Simulation summary

With PBEsol on r²SCAN geometries, we obtain for Ga$_{i}$ migration in tetragonal NTi$_{2}$ (P4$_{2}$/mnm, No. 136) (remark: not checked against measurements) a migration barrier (along [001]) of 0.08 eV, a migration barrier (in all three dimensions) of 2.56 eV and a solution energy at the highest saddle (against bulk Ga) of 3.82 eV.

Calculations on the W–Lu complex (W$_{Hf}$–Lu$_{Hf}$) in m-HfO$_{2}$ (charge -1, spin 1, about C1 symmetry, nucleus: Hf with 7 O at 2.04 to 2.24 Å, 3.41 Å from the atom with the most spin) with HSE06 (remark: hardly checked against measurements for such a metal; the isotropic part lacks core polarization) yield an isotropic ¹⁷⁷Hf hyperfine coupling a of 8.34 MHz and an axial ¹⁷⁷Hf hyperfine coupling b (A∥ = a + 2b) of 0.26 MHz.

With r²SCAN on HSE06 geometries, we obtain for the Ta–C complex (Ta$_{Hf}$–C$_{O}$) in HfO$_{4}$Zr (Pc, No. 7) (ferroelectric orthorhombic phase with alternating (001) planes of Hf and Zr, q = 0, S = 1/2, at the O site neighboring 2 Hf and 1 Zr at 2.11 Å on average, near-C1 symmetry) (remark: this charge is never the stable one) a net spin on all the C atoms of 0.67 electrons, a net spin on all the Hf atoms of 0.01 electrons, a net spin on all the O atoms of 0.25 electrons, a net spin on all the Ta atoms of 0.06 electrons and a net spin on all the Zr atoms of 0.01 electrons.

Calculations on the elementary step CH$_{2}$CCHC* → CH$_{2}$CCC* + H* at the Co/Si-terminated (110) surface of CoSi$_{2}$ with optB88-vdW//rev-vdW-DF2 (remark: not checked against measurements) yield a reaction energy (each species adsorbed separately) of 0.56 eV.

Calculations on GeH4 adsorbed on hydroxylated bixbyite In2O3(111), with 3.4 bridging OH per nm² (coverage 0.56 per nm², intact) with HSE06-D3//r²SCAN+rVV10 (remark: not checked against measurements) yield an adsorption energy (negative if bound) of -0.47 eV.

Calculations on a Ga atom (bonded to 4 O; 3.80 Å from the defect) at an O vacancy holding one H (charge -1; as H on metal; the missing O was bonded to 2 Ga and 1 Zn; nearest metals Ga at 1.4 Å, Ga at 1.8 Å, Zn at 2.8 Å, Ga at 3.2 Å and Ga at 3.3 Å) in Ga-Zn-O in the amorphous phase (Ga:Zn at. ratio 5:1) with r2SCAN (remark: such values missed their lab check; a learned potential made the glass; metals trap two of the electrons) yield a quadrupole coupling C_Q of ⁷¹Ga of 19.2 MHz and a field-gradient asymmetry η of 0.57.

With HSE06, we obtain for the N–Hf complex (N$_{O}$–Hf$_{Ge}$) in quartz-type GeO$_{2}$ (charge +1, spin 1, about C1 symmetry, nucleus: N with 1 Ge at 1.90 Å and 1 Hf at 2.35 Å, part of the defect and with the most spin) an isotropic ¹⁴N hyperfine coupling a of 22.8 MHz, an axial ¹⁴N hyperfine coupling b (A∥ = a + 2b) of -22.2 MHz, a quadrupole coupling eQVzz/h of ¹⁴N of -3.74 MHz, a field-gradient asymmetry η of 0.04, a net spin on the atom (in its Voronoi cell) of 1.872 electrons and a net s spin on the atom (in its PAW sphere) of 0.041 electrons.

With r2SCAN, we obtain for an O atom (bonded to 1 Ga and 3 Zn; 3.96 Å from the defect) at an O vacancy holding one H (charge -1; as H on metal; the missing O was bonded to 2 Ga and 1 Zn; nearest metals Ga at 1.8 Å, Ga at 1.8 Å, Zn at 2.4 Å, Zn at 3.0 Å and Zn at 3.3 Å) in amorphous Ga-Zn oxide (Ga:Zn = 1:1) (remark: not checked against measurements; a learned potential made the glass; metals trap two of the electrons; without the cell's charged background, about 0.2 eV higher per unit of positive charge; with the core hole its sign may differ) an initial-state O 1s binding-energy shift (relative to its element's mean in the defect-free film) of 0.28 eV and an initial-state O 1s binding-energy shift (relative to the same atom without the defect) of -0.11 eV.

Calculations on mode I cleavage on (100) in cubic CaF$_{2}$ (Fm$\bar{3}$m, No. 225) (CaF2-type lattice, split-layer cleavage with F outermost on each face) with r²SCAN+rVV10 on r²SCAN geometries (remark: not checked against measurements; may depend on the slab's thickness) yield a relaxed work of separation (both faces together, in the 1×1 cell) of 2.35 J/m².

Calculations on the Ti-on-Ni substitutional defect at a CsCl-type NiAl Σ5 (210)[001] symmetric tilt CSL boundary (GB solute coverage = 2.73 atoms nm⁻²) with PBEsol + Landauer transport (remark: the same calculation in r2SCAN missed its lab check on pure metals' clean boundaries; may not be converged) yield a specific resistance added to the clean boundary's of 0.587 fΩ m², a specific resistance of 1.37 fΩ m², a mean electron reflection probability of 58.3 % and a Landauer conductance per area of 0.4259 ×10¹⁵ S/m².

With r²SCAN+rVV10 on rev-vdW-DF2 geometries, we obtain for an ordered monolayer of the carboxylic acid C3H6O2 (R-COOH → RCOO* + ½ H2, R = ethyl) on bare RuAl(110) (3.19 molecules per nm², 2 per cell) (remark: this kind of calculation missed its lab check; r2SCAN+rVV10's magnetism here may be an artefact; such changes were mostly too negative) a change in work function on coating of -1.05 eV.

Calculations on the vacancy–B complex (V$_{N}$–B$_{Si}$) in beta-N$_{4}$Si$_{3}$ (P6$_{3}$/m, No. 176) (nitrogen site having 3 silicon neighbours, mean distance 1.73 Å, excess of spin-up over spin-down worth 1 μB at charge +1 and 0 μB at charge 0) with HSE06 (remark: one charge is never the lowest (negative U)) yield a mass-weighted displacement ΔQ between the charge states (+1/0) of 2.80 amu^½ Å and a largest displacement of an atom between the charge states (+1/0) of 0.35 Å.

With HSE06-D3(BJ)//r²SCAN+rVV10, we obtain for the reaction Al* + 3 F* + 3 Hdmae(g) → Al vacancy + Al(dmae)3(g) + 3 HF(g) (dmae = 2-dimethylaminoethoxide) at a top Al atom (originally bonded to 6 F) on α-AlF3(01-12) at its sixfold site (1.92 nm² cell) (remark: r2SCAN+rVV10 missed its lab check on which materials etch) an overall reaction energy per atom removed of 5.10 eV.

With PBEsol, we obtain for indium at the Σ7 (321)[$\bar{1}$11] symmetric tilt grain boundary in fcc copper (area per solute atom of 0.96 nm²) (remark: the same calculation in r2SCAN missed its lab check) a segregation energy from a substitutional site in bulk Cu (negative if bound) (most stable site) of -0.79 eV.

With LC-ωPBE-D3(BJ)/SMD//B3LYP-D4, we obtain for neutral Si–N bond hydrolysis in Si(OH)$_{3}$–N(CH$_{3}$)SiH$_{3}$ (SiCN cluster model) in water (associative mechanism, in pure water, 3 extra water molecules treated explicitly) (remark: this method missed its lab check; the change with temperature is unreliable; ωB97M-V's Si-N barriers are far below those from measured etch rates) a log10 of the Eyring rate per bond in s⁻¹ (80 °C, in pure water) of -0.5 and a log10 of the Eyring rate per bond in s⁻¹ (160 °C, in pure water) of 0.5.

Calculations on the aqueous reaction H3PO4 + In(OH)2(NHInF2(H2O))(H2O) → P(O)(OH)2(OInF2(H2O)) + In(OH)2(NH2)(H2O) (1 M undissociated species in pure water, implicit solvent only) with LC-ωPBE-D3(BJ)/SMD//B3LYP-D4 (remark: checked against only a few measurements) yield a Gibbs energy of reaction at 25 °C of -24.8 kJ/mol.

Calculations on an O vacancy holding two H (charge +2) in In-Ga-O in the amorphous phase (In:Ga at. ratio 1:1) with r2SCAN (remark: not checked against measurements; a learned potential made the glass; without the cell's charged background, about 0.2 eV higher per unit of positive charge; with the core hole its sign may differ; some sites aren't minima in HSE06) yield an initial-state O 1s binding-energy shift (averaged over the O other than a hydroxyl's within 4 Å of the defect, relative to the same atoms without it, mean over 8 sites) of 0.18 eV, an initial-state O 1s binding-energy shift (averaged over the O other than a hydroxyl's within 4 Å of the defect, relative to the same atoms without it, lowest of 8 sites) of 0.13 eV and an initial-state O 1s binding-energy shift (averaged over the O other than a hydroxyl's within 4 Å of the defect, relative to the same atoms without it, highest of 8 sites) of 0.29 eV.

Calculations on a Ni-for-Ti substitution in anatase (O$_{2}$Ti) (charge +2, spin 1, about C2 symmetry, nucleus: O with 3 Ti at 1.91 to 2.00 Å, 2.72 Å from the atom with the most spin, mean of 2 alike) with r²SCAN on HSE06 geometries (remark: a lower, rearranged state exists) yield a quadrupole coupling eQVzz/h of ¹⁷O of -1.04 MHz and a net spin on the atom (in its Voronoi cell) of 0.045 electrons.

Calculations on the recoil ejection of SiCl3 from the surface of H-covered Si(111) (one H on each first-layer Si) after incorporating 5.2 HCl units per nm² of surface (kick along the outward normal to the group SiCl3 as a whole, which has 1 Si-Si bond to the surface and whose Si lies 1.72 Å below the highest atom, 1.15 nm² cell at 0 K, one trajectory after a recoil of 6.102 eV, the departing fragment being the kicked atoms with any ligands that hung on them, less any that have broken away) with r²SCAN molecular dynamics yield a rise of the departing fragment (at 18.39 fs) of 0.54 Å, a rise of the departing fragment (at 35.99 fs) of 1.02 Å, a rise of the departing fragment (at 55.79 fs) of 1.52 Å, a rise of the departing fragment (at 77.79 fs) of 2.02 Å, a rise of the departing fragment (at 104.19 fs) of 2.52 Å and a rise of the departing fragment (at 137.19 fs) of 3.01 Å.

Calculations on the reaction Ru(tmm)(CO)3* → Ru(tmm)(CO)2* + CO* on Ru(10-15) precovered with 2.4 tmm per nm² (1.69 nm² cell, tmm: trimethylenemethane) with rev-vdW-DF2 yield a Ru-O distance in the transition state (breaking bond) of 2.46 Å, a magnitude of the transition state's imaginary frequency (rigid slab) of 101 cm-1, a net Bader charge on the adsorbate in the transition state of -1.59 e and a zero-point correction to the forward barrier of -0.01 eV.

Calculations on SiH$_{3}$N(CH$_{3}$)$_{2}$ adsorbate on the Si-terminated (011) surface of IrSi (axis setting b < a < c) precovered with 5.1 F atoms per nm² (surface cell area 1.57 nm²) with rev-vdW-DF2 (remark: this method missed its lab check on clean surfaces; it may split as it lands) yield an adsorption energy (negative if bound) of -1.16 eV.

Calculations on 4-atom Zn nucleus on a Ta(110) substrate (no chemical reaction with the support) with RPBE (remark: the same calculation in r2SCAN+rVV10 missed its lab check) yield an energy of the heaped or upright form less the flat-lying form of 0.76 eV.

With TASK, we obtain for substitutional Sn on an Zn site near the amorphous Al$_{2}$O$_{3}$/amorphous InGaZn$_{4}$O$_{7}$ interface (site in the amorphous Al$_{2}$O$_{3}$ film, 0.3 Å off interface 2, CN = 3 (O)) (remark: one site in one model; a metastable level in HSE06; the same calculation in HSE06 missed its lab check) a transition level above valence band of amorphous InGaZn4O7 (+2/+1) of 1.25 eV and a transition level above valence band of amorphous InGaZn4O7 (+1/0) of 1.09 eV.

With ωB97X-D3(BJ), we obtain for the gas-phase ligand exchange Ni(acac)2 + Si2H6 → NiH(acac) + CH3C(O)CHC(CH3)OSiH2SiH3 (acac: acetylacetonate) a Si-H distance (reacting bond in the second reactant) of 1.49 Å, a Si-H Mayer bond order (reacting bond in the second reactant) of 0.95 and a Hirshfeld charge on the Si at the reaction site in the second reactant of 0.2 e.